Computed values

Calculations on ZnCdBi4O12 (Pm) (+1.6% biaxial strain in the (100) plane, other dimensions held) with PBE (remark: doubtful) yield an energy difference ΔE with respect to the unstrained lattice of 3.718 meV/atom.